DFT results

1. CH3N(CH3)CH2CHNCH3 adsorbed on Al-terminated Ni2Al3(10-11): RPBE//rev-vdW-DF2 (remark: the same calculation in rev-vdW-DF2 missed its lab check on binding energies) harmonic free energy of adsorption at 10 Pa (200 °C) -0.01 eV, harmonic free energy of adsorption at 10 Pa (300 °C) 0.31 eV, harmonic free energy of adsorption at 10 Pa (400 °C) 0.63 eV
2. TiN(100) (clean surface), C atom (in C2H6N; bonded to 3 H and N; C-N 1.45 Å) of the adsorbed product of the step Hf(NMe2)3* → Hf(NMe2)2* + NMe2* (earlier: Hf(NMe2)4 dissociates at its bond to NMe2), coverage 0.86 × 10¹⁴ cm⁻²: r2SCAN+rVV10 (remark: the program warned about the relaxation's electronic state; the product may have lower forms) shortest bond length C-H 1.08 Å, longest bond length C-H 1.10 Å, height above the adsorbate-free surface's top heavy atom 2.9 Å
3. reaction AlH3(N(CH3)3)* → AlH3* + N(CH3)3* on Al/Sc-terminated Al3Sc(111) precovered with 2.5 acac per nm², 2.03 nm² cell, acac: acetylacetonate: optB88-vdW//rev-vdW-DF2 (remark: the same calculation in rev-vdW-DF2 missed its lab check on clean surfaces' barriers; the barrier may be too high, as the path starts above the reactants' lowest state) energy of the transition state relative to the gas-phase reactant 0.40 eV
4. crystalline BP (F-43m) containing 6.25 S_P impurities per hundred P sites (2.7×10²¹ cm⁻³), periodically repeated neutral dopants, lattice constants fixed at the undoped r2SCAN values, no SOC: TASK on r2SCAN geometries (remark: not checked against measurements) Fermi level above the conduction band edge (undoped host with as many electrons in rigid bands) 0.496 eV, density of states at the Fermi level (undoped host with as many electrons in rigid bands) 8.7e+21 per eV per cm³
5. m-zirconium dioxide, Te substitutional on O (Te_O), defect charge +1, S = 1/2, O position (3 × Zr, d_avg = 2.09 Å), ~C1 point symmetry: PBEsol on HSE06 geometries (remark: this charge is never the stable one) net spin on all the O atoms 0.43 electrons, net spin on all the Te atoms 0.40 electrons, net spin on all the Zr atoms 0.16 electrons
6. the second transition state in the aqueous oxidation of the Si-Sb bond of SiF3-SbH2 (a cluster model of antimony-doped silicon) by H2O2, 3 further explicit waters, etchant at 1 mol/L, multistep oxidation; at this point: Sb-O forms, Si-Sb breaks, O-O breaks and H transfer: ωB97M-V/SMD//B3LYP-D4 Si-Sb Wiberg bond order (bond to the leaving group) 0.70, intrinsic atomic orbital charge on the central Si 1.73 e, intrinsic atomic orbital charge on the leaving Sb 0.16 e
7. the aqueous oxidation of the Si-Si bond of SiF3-SiH2PH2 (a cluster model of phosphorus-doped silicon) by H2O2, 3 further explicit waters, etchant at 1 mol/L, multistep oxidation: ωB97M-V/SMD//B3LYP-D4 (remark: this method missed its lab check) Gibbs energy barrier at 25 °C (largest rise from the reactants or any minimum reached first) 60.4 kJ/mol, log10 of the Eyring rate per bond in s⁻¹ (25 °C, 1 mol/L of etchant) 2.2, log10 of the second-order Eyring rate constant per bond in L mol⁻¹ s⁻¹ (25 °C, dilute limit) 2.2
8. silicon [Fd-3m], interstitial Pt at the 30° Shockley partial, Burgers vector 1/6⟨112⟩, line along ⟨110⟩, glide plane (111), core structure: glide set, with its core atoms paired along the line, one defect per 15.4 Å of line: r2SCAN (remark: this method missed its lab check) binding energy to the dislocation (positive if they attract, Fermi level 0.14 eV above the valence band) 1.23 eV, binding energy to the dislocation (positive if they attract, Fermi level 0.73 eV above the valence band) 1.23 eV
9. gas-phase silylation MoO2(acac)2 + SiH2Cl2 → MoO2(SiHCl2)(acac) + Hacac, Hacac: acetylacetone (enol), acac: acetylacetonate: PBE0-D3(BJ)//ωB97X-D3(BJ) (remark: not checked against measurements) activation enthalpy at 298 K (from separated reactants, singlet path) 171.6 kJ/mol
10. parallel bilayer of WSi2N4 midway between AbBcBbA BcCaCcB and AbBcBbA CaAbAaC stacking, biaxial strain ε = +4%, site order: bottom to top, uppercase = anion: LDA (remark: not checked against measurements) energy relative to AbBcBbA BcCaCcB stacking 15.39 meV per unit cell, interlayer spacing between the facing atomic planes 3.078 Å
11. Rh(C2H4)2(acac) adsorbed on the (211) facet of rhodium precovered with 7.9 NH per square nanometre, 1.78 nm² cell, acac: acetylacetonate: rev-vdW-DF2 longest Rh-C bond length within the adsorbate 2.13 Å, longest C-C bond length within the adsorbate 1.51 Å, longest Rh-O bond length within the adsorbate 2.07 Å, longest C-O bond length within the adsorbate 1.29 Å
12. clean Cu(111) + 13.7 S/nm², recoil ejection of S from the surface, 7.492 eV S recoil perpendicular to and away from the surface, outermost site, 4 S–Cu surface bonds, cell area 0.66 nm², 0 K, one run: r2SCAN molecular dynamics force pulling the S back (at 8.14 fs) 3.09 eV/Å, force pulling the S back (at 17.31 fs) 4.16 eV/Å, force pulling the S back (at 26.71 fs) 3.74 eV/Å, force pulling the S back (at 42.14 fs) 1.56 eV/Å, force pulling the S back (at 63.4 fs) 0.93 eV/Å, force pulling the S back (at 88.88 fs) 0.50 eV/Å
13. ordered Hf0.5Zr0.5O2 [Cmmm], interstitial Pd (Pd_i), best-case growth conditions for incorporation, μ_Pd = 0 eV with the elemental standard state as zero: r2SCAN with HSE06 band edges (remark: a lower state may be missing; an unsure finite-size correction; not checked against measurements) formation energy with Fermi level at valence band top (charge +4) -4.75 eV
14. the product complex of the gas-phase ligand exchange Cu(dmap)2 + Al(CH3)2Cl → Cu(dmap)Cl + Al(dmap)(CH3)2, doublet; dmap: 1-dimethylamino-2-propoxide: ωB97X-D3(BJ) Al-O distance (bond that the reaction forms) 1.85 Å, Al-O Mayer bond order (bond that the reaction forms) 0.88
15. cadmium telluride, P substitutional on Te (P_Te): DD-RSH-CAM distance from the P atom to its nearest neighbour, Te (charge +1) 2.55 Å, displacement of the P atom from the lattice site (charge +1) 1.04 Å, distance from the P atom to its nearest neighbour, Cd (charge 0) 2.51 Å, displacement of the P atom from the lattice site (charge 0) 0.02 Å
16. reaction Ru(dmpd)2* → Ru(dmpd)* + dmpd* on Ru(10-15) precovered with 1.2 dmpd per nm², 1.69 nm² cell, dmpd: 2,4-dimethylpentadienyl: harmonic transition-state theory on rev-vdW-DF2 (remark: this method missed its lab check on clean surfaces' barriers; a lower path may have been missed; the saddle is mainly another motion than the bond's breaking; may be too fast, as any rise to the separated fragments isn't counted; DFT didn't follow the whole path) log10 of the reaction probability per collision from the gas (300 °C, if the layer doesn't block it) 0.0
17. glassy In2O3, O atom (bonded to 3 In; 2.96 Å from the defect) at interstitial H (charge -1; as H on metal; nearest metals In at 1.9 Å, In at 2.0 Å, In at 2.9 Å, In at 3.3 Å and In at 3.4 Å): HSE06 on r2SCAN geometries (remark: such values missed their lab check; a learned potential made the glass; the structure isn't a minimum in HSE06; usually not the lowest form at this charge) quadrupole coupling C_Q of ¹⁷O 5.47 MHz
18. near-interface O dangling bond back-bonded to two Hf for amorphous HfO2 on monolayer WS2, 1.5 Å into the amorphous HfO2 from interface 2, total charge 0, reaction: O-H → bare O + H on a nearby anion: r2SCAN+rVV10 (remark: one path at one site in one model; not checked against measurements) forward barrier 0.49 eV, reverse barrier 0.18 eV, reaction energy (final less initial state) 0.32 eV
19. SH/H co-terminated Ge(100)-(2×1), one of each per dimer, SH aligned on one side of the row, recoil ejection of H from the surface, H coordinated to 1 Ge of the surface and sitting 0.89 Å below the top atom, one run after a 3.314 eV kick straight out along the normal, lateral cell area 1.28 nm², 0 K: r2SCAN molecular dynamics force pulling the H back (at 2.26 fs) 2.69 eV/Å, force pulling the H back (at 5.28 fs) 2.18 eV/Å, force pulling the H back (at 9.8 fs) 0.69 eV/Å, force pulling the H back (at 16.14 fs) 0.28 eV/Å
20. h-boron nitride, B–H defect pair (B_N–H_i), at the measured lattice, charge 0, spin 1/2, about Cs symmetry, nucleus: B with 1 H at 1.24 Å and 3 B at 1.59 to 1.69 Å, part of the defect and with the most spin: r2SCAN on HSE06 geometries (remark: in a test radical the isotropic part was over 25% off the all-electron value) isotropic ¹¹B hyperfine coupling a 61.6 MHz, axial ¹¹B hyperfine coupling b (A∥ = a + 2b) 33.2 MHz
21. amorphous Ga2O3, Ga atom (bonded to 5 O; to 4 O without the defect; 3.93 Å from the defect) at an O vacancy (charge +2; the missing O was bonded to 3 Ga; nearest metals Ga at 1.9 Å, Ga at 2.1 Å, Ga at 2.4 Å, Ga at 3.5 Å and Ga at 3.5 Å): r2SCAN (remark: such values missed their lab check; a learned potential made the glass) quadrupole coupling C_Q of ⁷¹Ga 8.2 MHz, field-gradient asymmetry η 0.54
22. O_i in the interfacial region of GeO2 on Ge(001), 0.6 Å deep in the amorphous GeO2 measured from interface #1, number of Ge bonds 2 for charge 0 e and 2 for charge -2 e: TASK (remark: one site in one model; one charge is only metastable; the defect moves or rebonds away from this site; the same calculation in HSE06 missed its lab check) transition level above valence band of Ge (0/-2) 0.99 eV
23. LaAlO3 with an amorphous structure, one Ne atom, at one cell's bottleneck, in a ring of 1 Al, 3 La and 4 O atoms, centred 1.68 Å from the nearest atom of the undisturbed glass, closest contact Ne to O 2.40 Å: transition-state theory on r2SCAN+rVV10 (remark: not checked against measurements; a learned potential made the glass; bonds of the glass change; uncertain by an order of magnitude or more; a real film may be far more permeable) log10 of the permeability in mol/(m s Pa) (that cell's, dilute gas, 25 °C) -40.6, log10 of the permeability in mol/(m s Pa) (that cell's, dilute gas, 200 °C) -30.7, log10 of the permeability in mol/(m s Pa) (that cell's, dilute gas, 400 °C) -25.7
24. AlCl3 on RuAl(100) with Al termination and an O precoverage of 16.7 per nm², A = 1.07 nm²: rev-vdW-DF2 (remark: this method missed its lab check on clean surfaces; the surface itself rearranges; the layer rearranges into a lower form than its reference; it may split as it lands; the layer has a lower arrangement that the search missed) adsorption energy (negative if bound) -3.05 eV